formula, symmetry, system, method, remark, isotropic HFCC of ²⁹Si [MHz], b(²⁹Si) (A∥ = a + 2b) [MHz]
diamond cubic Si, Fd-3m, "Pt on Si's site next to interstitial Li, charge 0, spin 1/2, about C1 symmetry, nucleus: Si with 4 Si at 2.34 to 2.36 Å, 3.81 Å from the atom with the most spin", DFT-HSE06, the ground state is unsure; the isotropic part lacks core polarization, -27.4, -4.08